DFT results

| compound | case | functional | remark | result |
|---|---|---|---|---|
| unmodified aluminum (111) | ordered monolayer of the thiol C11H24S (R-SH → RS* + ½ H2, R = undecyl), 4.84 molecules/nm², 1 per cell | optB88-vdW on rev-vdW-DF2 geometries | this kind of calculation missed its lab check; such changes were mostly too negative; noisy by about 0.05 eV; a thicker slab binds a little more weakly | overlayer-induced change in work function ΔW -0.86 eV |
| bare Ta(110) | ordered monolayer of the alkyne C12H5F17 (R-C≡CH → RCC* + ½ H2, R = 1H,1H,2H,2H-perfluorodecyl), 2.61 molecules per nm², 1 per cell | BEEF-vdW on rev-vdW-DF2 geometries | this kind of calculation missed its lab check; such changes were mostly too negative | overlayer-induced change in work function ΔW 0.01 eV |
| bare rutile TiO2(110) | ordered monolayer of the carboxylic acid C19H38O2 (R-COOH → RCOO* + H*, R = octadecyl, H* on a surface anion), 5.23 molecules per nm², 2 per cell | BEEF-vdW on rev-vdW-DF2 geometries | this kind of calculation missed its lab check; sensitive to the slab's thickness; such changes were mostly too negative; not every molecule is bonded to the surface; protons moved, so the layer isn't quite the equation's product | coating-induced vacuum level shift without band bending -2.01 eV |